Simulation summary

When rhombohedral Ga1 Li2 Zn1 (R-3m, rhombohedral) is calculated with r²SCAN+rVV10, for the best-conducting or the mean polarisation, the first plasmon energy E_p (best-conducting or mean polarisation) is 2.26 eV.
We ran PBE, for the best-conducting or the mean polarisation on Ca3Cd2 (P4/mbm) (wavelength: 633, thickness: 10) and found that its first plasmon energy E_p (best-conducting or mean polarisation) is 8.38 eV.